Calculated properties

Formula	Space group	System	Functional	Remark	Net spin moment of the cell [μB]	Largest spin moment on one atom [μB]
ordered In0.125Al0.875N	Pm	V_N[0] defect (site 3 of 8), 32-atom cell	r²SCAN	doubtful: the moment doesn't fit the electron count, so bands are partly filled on this k-mesh	0.750	0.032
HfSn3S6Se2	P3m1	Sn_i[0] defect, 36-atom cell	r2SCAN50	doubtful	0.500	0.056
ordered RbSbS0.5Se1.5	P1	I_Se defect (site 1 of 3), 1 in 12	DFT-LDA	-	1	0.696
K2NaMnCl6	I4/m	Ba_K defect, 1 in 6	r2SCAN+rVV10	-	13	4.130
RbScTl2Cl6	R3	Co_Tl defect (site 1 of 2), 1 in 6	GGA-PBEsol	-	2	1.871
double perovskite LiLa2RuO6	-	La_Ru[0] defect, 40-atom cell	vdW-DF2	not the ground state	7	1.624
IrS2O8	C2/m	N_O defect (site 1 of 3), 1 in 24	r2SCAN+D3(BJ)-ATM	-	4	0.631
Al2BAs3	I-4m2	neutral Al vacancy, 30-atom cell	GGA-PBEsol	doubtful: the moment doesn't fit the electron count, so bands are partly filled on this k-mesh	0.543	0.048
MgSnFeF6	C2	O_i[0] defect, 27-atom cell	r²SCAN	-	14	4.010
zero-dimensional perovskite Cs4PbBr6	R-3c	Ga substituting for Pb, 1 in 4	GGA-PBEsol	-	1	0.352
CuGaCl2I2	P1	Te substituting for Cl (site 1 of 2), 1 in 12	GGA-PBEsol	-	1	0.277
Sr3V2O5H2	Immm	N substituting for O (site 1 of 3), 10% N	HSE	not the ground state	7	1.483
Bi2Fe4O9	Pbam	Cl_O defect (site 1 of 4), 1 in 18	DFT-LDA	not the ground state; doubtful: the moment doesn't fit the electron count, so bands are partly filled on this k-mesh	38.89	4.106
Mg2C	Fm-3m	Pd_Mg defect, 6.25% Pd	TASK	doubtful: the moment doesn't fit the electron count, so bands are partly filled on this k-mesh	1.846	0.441
Sb2Se2Te	R-3m	vanadium at the Sb position, 1 in 14	GGA-PBEsol	-	2	2.536
FeIr3	Pm-3m	Pb substituting for Fe, 1 in 8	vdW-DF	doubtful: the result may owe much to the strain of another method's geometry	20.51	2.632